Computed values

With r2SCAN, we obtain for Sc3Pd5Zn (space group P63/mcm) a n(Sc 3d) per atom summed over filled states of 1.7, a scandium 3d band centre (filled states only, Fermi level at zero) of -2.74 eV, a n(Pd 4d) per atom summed over filled states of 9.3, a palladium 4d band centre (filled states only, Fermi level at zero) of -3.46 eV, a n(Zn 3d) per atom summed over filled states of 10 and a zinc 3d band centre (filled states only, Fermi level at zero) of -7.34 eV.
With r2SCAN, we obtain for ordered Ga0.25Al0.75N (space group Pm) a zz component of the Ga electric-field-gradient tensor in its principal axis system of 1.29 ×10²¹ V/m², an asymmetry parameter of the electric field gradient at Ga of 0.27, a magnitude of the Ga quadrupole coupling constant of 5.34 MHz and a highest ν_NQR(Ga) of 2.70 MHz.